Simulation summary

According to LDA, tetragonal GaScN2 (P4/mmm) has a lowest optical-branch frequency at the BZ center (negative for an imaginary mode) of 109.6 1/cm. According to LDA, half-Heusler NbRuSb (F-43m) has a lowest optical-branch frequency at the BZ center (negative for an imaginary mode) of 193.4 1/cm. At the r2SCAN level, Ba2OCl2 (Ibam) shows a lowest optical-branch frequency at the BZ center (negative for an imaginary mode) of 67.84 1/cm. According to PBEsol, hexagonal CaZnO2 (P-6m2) has a lowest optical-branch frequency at the BZ center (negative for an imaginary mode) of -131.3 1/cm.